Calculated properties

AgCuCdSiTe4 (I-4), +2% biaxial strain in the (110) plane; LDA; E_strain: 6.292 meV per atom; ⟨σ_∥⟩ (tension positive): 1.809 GPa
Al7As2Sb5 (R3m), +2% uniaxial strain along [11-20], other dimensions held; r²SCAN; E_strain: 3.696 meV per atom; σ (uniaxial, tension positive): 2.114 GPa
In2Al5As4Bi3 (R3m), +1.6% uniaxial strain along [1-100]; MACE-MPA-0 (machine-learned potential); E_strain: 0.993 meV per atom; σ (uniaxial, tension positive): 0.700 GPa
MgHg2ZnSe4 (R3m), +0.8% uniaxial strain along [0001]; r²SCAN+SOC; E_strain: 0.357 meV per atom; σ (uniaxial, tension positive): 0.538 GPa
Cs2Li3At5 (C2/m), +2.4% biaxial strain in the (100) plane; optB88-vdW; E_strain: 2.593 meV per atom; ⟨σ_∥⟩ (tension positive): 0.380 GPa
Y2O2Te (yttrium oxytelluride) (I4/mmm), +0.8% biaxial strain in the (110) plane; PET-OMAD-S (machine-learned potential); E_strain: 1.331 meV per atom; ⟨σ_∥⟩ (tension positive): 1.349 GPa
Be2Zn2TeSe3 (Pm), -1% biaxial strain in the (100) plane; PBEsol; E_strain: 1.912 meV per atom; ⟨σ_∥⟩ (tension positive): -1.497 GPa
InCl2Br (C2/m), +4.5% shear strain between [010] and [001]; LDA; E_strain: 1.603 meV per atom; shear stress component: 0.428 GPa
LaInF6 (Fm-3m), +2% biaxial strain in the (001) plane, other dimensions held; PBEsol; E_strain: 10.19 meV per atom; ⟨σ_∥⟩ (tension positive): 3.646 GPa
AgAlSe2 (silver aluminum selenide) (P3m1), +0.75% uniaxial strain along [1-100]; CHGNet 0.3.0 (machine-learned potential); E_strain: 0.138 meV per atom; σ (uniaxial, tension positive): 0.326 GPa
RbMgH2F (P4/mmm), +0.75% uniaxial strain along [110]; SOGGA11; E_strain: 0.012 meV per atom; σ (uniaxial, tension positive): 0.397 GPa
B2NP (P3m1), +3% biaxial strain in the (11-20) plane, other dimensions held; PBEsol; E_strain: 27.76 meV per atom; ⟨σ_∥⟩ (tension positive): 15.85 GPa
CdZn4Te5 (P3m1), +2% biaxial strain in the (0001) plane; r²SCAN; E_strain: 6.924 meV per atom; ⟨σ_∥⟩ (tension positive): 1.796 GPa
chalcopyrite cadmium germanium phosphide, -3% biaxial strain in the (110) plane; r²SCAN; E_strain: 18.39 meV per atom; ⟨σ_∥⟩ (tension positive): -4.421 GPa
InGaBi2S2 (Cm), +1.12% shear strain between [001] and [010]; r²SCAN+D3(BJ); E_strain: 0.209 meV per atom; shear stress component: 0.212 GPa
Y2AlSi2 (Immm), +1% biaxial strain in the (001) plane, other dimensions held; PET-OMAD-S (machine-learned potential); E_strain: 2.517 meV per atom; ⟨σ_∥⟩ (tension positive): 1.992 GPa
Ruddlesden-Popper barium orthostannate, -0.5% uniaxial strain along [001]; rigid-ion Morse (force field); E_strain: 0.196 meV per atom; σ (uniaxial, tension positive): -0.783 GPa
HfZrGe2O8 (I-4m2), +1.5% biaxial strain in the (100) plane; r²SCAN; E_strain: 7.793 meV per atom; ⟨σ_∥⟩ (tension positive): 6.915 GPa
Ga4Te3Se (Pm), +1.5% shear strain between [100] and [010]; PBEsol+D3(BJ); E_strain: 0.576 meV per atom; shear stress component: 0.455 GPa
SrCaGe2Se4 (P2/m), -1.2% biaxial strain in the (001) plane; PBEsol; E_strain: 1.908 meV per atom; ⟨σ_∥⟩ (tension positive): -1.041 GPa
hexagonal perovskite barium nickelate, -2% uniaxial strain along [0001]; OFR2; E_strain: 4.241 meV per atom; σ (uniaxial, tension positive): -5.154 GPa
TaMo6 (R-3m), -2% biaxial strain in the (0001) plane; MACE-MPA-0 (machine-learned potential); E_strain: 15.94 meV per atom; ⟨σ_∥⟩ (tension positive): -8.339 GPa
LiSrP (P-6m2), -1.2% biaxial strain in the (11-20) plane; AM05; E_strain: 2.192 meV per atom; ⟨σ_∥⟩ (tension positive): -1.344 GPa
InAl2GaBAs5 (Cm), +1% biaxial strain in the (001) plane; PBEsol; E_strain: 1.666 meV per atom; ⟨σ_∥⟩ (tension positive): 1.221 GPa
orthorhombic cesium lead bromide, +0.8% uniaxial strain along [010]; PBEsol; E_strain: 0.135 meV per atom; σ (uniaxial, tension positive): 0.149 GPa
YTlSe2 (P6_3/mmc), -2% biaxial strain in the (0001) plane; PBEsol; E_strain: 5.615 meV per atom; ⟨σ_∥⟩ (tension positive): -1.662 GPa
RbMgTlF4 (I4mm), -1.2% biaxial strain in the (001) plane; LDA; E_strain: 2.179 meV per atom; ⟨σ_∥⟩ (tension positive): -1.630 GPa
Ti2GaN (R-3m), +2.25% shear strain between [1-100] and [0001]; PET-OMat-S (machine-learned potential); E_strain: 1.857 meV per atom; shear stress component: 2.014 GPa
TiAgB (Cmcm), -1.2% biaxial strain in the (100) plane; MACE-MPA-0 (machine-learned potential); E_strain: 2.693 meV per atom; ⟨σ_∥⟩ (tension positive): -2.767 GPa
Mg3BN3 (magnesium boron nitride) (P4/mmm), +3.6% shear strain between [110] and [001]; rSCAN; E_strain: 1.304 meV per atom; shear stress component: 1.125 GPa
TiSe2 (titanium diselenide) (Pbcn), -1.6% biaxial strain in the (001) plane; rMS-RPBEl; E_strain: 4.316 meV per atom; ⟨σ_∥⟩ (tension positive): -1.735 GPa
LaYTa2O8 (P2), +2.4% biaxial strain in the (001) plane, other dimensions held; PBEsol; E_strain: 13.69 meV per atom; ⟨σ_∥⟩ (tension positive): 6.636 GPa